* bare Cu(111), SiH2I2 adsorbed on a full inhibitor layer of butanethiol (bound by BuSH → C4H9S* + ½ H2; 6.1 per nm²), less one molecule per cell,, 1.48 nm² cell, gas at 10 Pa: transition-state theory on rev-vdW-DF2//r2SCAN+rVV10 (remark: not checked against measurements; with estimated vibrations) log10 of the equilibrium fractional coverage by the intact molecule, ignoring reactions (400 °C) -8.8
* a-HfO2 (6.7 OH/nm²), tetrakis(tert-butoxo)hafnium adsorbed on a full inhibitor layer of aniline (bound by aniline + OH* → C6H6N* + H2O; 4.2 per nm²), less one molecule per cell,, in-plane cell area 1.19 nm², pressure of the gas 10 Pa: transition-state theory on rev-vdW-DF2//r2SCAN+rVV10 (remark: not checked against measurements; crowded by its periodic images; one patch of a glass that a learned potential made; with estimated vibrations) log10 of the equilibrium fractional coverage by the intact molecule, ignoring reactions (250 °C) -9.2
* a-SiO2 (4.1 OH/nm²), tetrakis(tert-butoxo)hafnium adsorbed on a full inhibitor layer of trimethoxy(propyl)silane (bound by Si(nPr)(OMe)3 + H* → SiC5H13O2* + CH4O; 2.8 per nm²), less one molecule per cell,, in-plane cell area 1.45 nm², pressure of the gas 10 Pa: transition-state theory on ωB97M-V//r2SCAN+rVV10 (remark: not checked against measurements; crowded by its periodic images; one patch of a glass that a learned potential made; the slab has a lower form; with estimated vibrations) log10 of the equilibrium fractional coverage by the intact molecule, ignoring reactions (250 °C) -6.9
* clean TiN (100) facet, RuO4 adsorbed on a full inhibitor layer of acetylacetone (enol) (bound by Hacac → C5H7O2* + ½ H2; 3.4 per nm²), in-plane cell area 1.78 nm², pressure of the gas 10 Pa: transition-state theory on rev-vdW-DF2//r2SCAN+rVV10 (remark: not checked against measurements; each molecule is taken to wait as the bound ion; it binds more strongly between the inhibitors; its electronic state is in doubt; the adsorbed precursor is ionized, so this holds only at about one per cell; with estimated vibrations) log10 of the equilibrium fractional coverage by the intact molecule, ignoring reactions (250 °C) 0.0